Calculated properties

Calculations on FeCo₆Ga₃ (P2₁/m, monoclinic) ([100] axis strained uniaxially by +3%) with r2SCAN yield an average volume per atom of 11.7 Å3/atom.
With HSE06, we obtain for SrPbCo₄C₄ (I422, tetragonal) an average volume per atom of 15.7 Å3/atom.